DFT results

Al on C's site in 4H-SiC (P63mc) (4H polytype, hexagonal (h) C site, charge +4, 1 unpaired electron, Al relaxed off the site, like an interstitial beside a vacancy, no free-carrier scattering, 1e20 defects/cm³) was studied in PBEsol (partly with r2SCAN force constants) + T-matrix and Boltzmann transport (remark: the same calculation in r2SCAN missed its lab check on dopants that give free carriers; the defect's scattering is probably a little low; leaves out scattering by the defect's spin or reorientation; rough, as its electronic state depends on the k-points; sensitive to a small gap between the defect's levels), where its κ_lat perpendicular to c at 300 K equals 122 W/(m K) and its lattice contribution to the thermal conductivity in the c direction at 300 K equals 109 W/(m K).